DFT results

We ran hybrid DFT (HSE06) on As on O's site in monoclinic ZrO2 [P21/c] (charge +2, spin 1/2, on the O site with 3 Zr at a mean 2.09 Å, about C1 symmetry, nucleus: Zr with 6 O at 2.03 to 2.34 Å and 1 As at 2.86 Å, 2.86 Å from the atom with the most spin) (remark: this charge is never the stable one; the isotropic part is numerically unsure by about 3 MHz; the isotropic part lacks core polarization) and found that its ⁹¹Zr Fermi contact term A_iso is -39.7 MHz.